Calculated properties

- Ba3Cd4Mn2Sb6 in C2/m: r2SCAN+rVV10 largest site-resolved magnetic moment 4.27 Bohr magnetons, volume magnetization μ_0M 0.00 T, magnetic energy difference ΔE = E_other − E_FM (lowest-energy other order) -136 meV per magnetic atom
- CaNH in R3m: optB86b-vdW density ρ 2.74 g/cm3, formation energy with respect to competing phases 36 meV atom⁻¹